Simulation summary

tetragonal Be4SSe3 [I4mm] by r2SCAN (remark: doubtful: it includes the strain energy of another functional's geometry) -> ΔE_f -0.9 eV atom⁻¹
tetragonal GaNaS2 [I-42d] by PET-MAD-S 1.6 (machine-learned potential) -> ΔE_f -1.2 eV atom⁻¹
rhombohedral In2NV2 [R-3m] by PBEsol -> ΔE_f -0.5 eV atom⁻¹
Zr2MoRh [P4/mmm] by PBEsol -> ΔE_f -0.4 eV atom⁻¹
CsSnCO3F [P-6m2] by r2SCAN -> ΔE_f -1.8 eV atom⁻¹
monoclinic Nb3S8W [C2/m] by optB88-vdW (remark: doubtful: it includes the strain energy of another functional's geometry) -> ΔE_f -1.1 eV atom⁻¹
rhombohedral CaPbSSe [R3m] by PBEsol -> ΔE_f -1.3 eV atom⁻¹
trigonal AlFe3Ni2 [P3m1] by r2SCAN -> ΔE_f 0.0 eV atom⁻¹
trigonal C3N3Ti5V [P3m1] by PBEsol -> ΔE_f -1.4 eV atom⁻¹
monoclinic Na2RbSc3Te6 [Cm] by LAK (remark: doubtful: it includes the strain energy of another functional's geometry) -> ΔE_f -1.3 eV atom⁻¹
K2PbF2Cl2 [I4/mmm] by SevenNet-l3i5 (machine-learned potential) -> ΔE_f -2.1 eV atom⁻¹
V2MoCu [Fm-3m] by PBEsol -> ΔE_f 0.1 eV atom⁻¹
Ba2Hg [I4/mmm] by LDA (remark: doubtful: it includes the strain energy of another functional's geometry) -> ΔE_f -0.4 eV atom⁻¹
Cs2Zn2AsP [C2/m] by HSE06 -> ΔE_f -0.5 eV atom⁻¹
Na2CaCl4 [Cmmm] by PET-OMat-S (machine-learned potential) -> ΔE_f -2.2 eV atom⁻¹
tetragonal B2CoLaRu [I-4m2] by LDA -> ΔE_f -0.5 eV atom⁻¹
Ge3Si7 [Imm2] by OFR2 -> ΔE_f 0.0 eV atom⁻¹
rhombohedral As4Ir4SSe3 [R3] by optB88-vdW (remark: doubtful: it includes the strain energy of another functional's geometry) -> ΔE_f -0.5 eV atom⁻¹
monoclinic SbSnTe3 [P21/m] by HSE06 (remark: doubtful: it includes the strain energy of another functional's geometry) -> ΔE_f -0.1 eV atom⁻¹
Y3Zn2Ga [P-3m1] by r²SCAN+SOC -> ΔE_f -0.5 eV atom⁻¹
monoclinic Be2Hg4Se5Te [Cm] by PBEsol -> ΔE_f -0.3 eV atom⁻¹
tetragonal Ir2TiY [P4/mmm] by HSE06 -> ΔE_f -1.0 eV atom⁻¹
tetragonal Hf2Pt3 [I4/mmm] by r2SCAN -> ΔE_f -1.2 eV atom⁻¹
cubic F6K2RuTi [Fm-3m] by r²SCAN+D3(BJ)-ATM (remark: doubtful) -> ΔE_f -2.6 eV atom⁻¹